DD-r2SCAN + one-dimensional multiphonon theory with HSE06 coupling predicts that a nitrogen–silicon divacancy in beta-Si$_3$N$_4$ (3-fold Si-coordinated N site, mean distance 1.74 Å, total magnetic moment 0 μB for q = -1 and 1 μB for q = -2, metastable configuration for q = -2) (remark: a lower electronic state was found; one charge is never the lowest (negative U); one vibration describes it poorly; the carrier changes its orbital on the way; near or past the s-wave limit, so it only shows fast capture; such values missed their lab check badly, and real capture can be far faster) has a hole capture cross-section σ$_p$ at room temperature via direct multiphonon emission, defect charge q = -2 before capture of 3.7e-14 cm².
RPBE//rev-vdW-DF2 gives the reaction SiCl3F* → SiCl3* + F* on Ni/Si-terminated NiSi(111) (remark: the path may rise further; only an estimate, as no saddle converged) an E$_{TS}$ relative to the gas-phase reactant of 1.57 eV.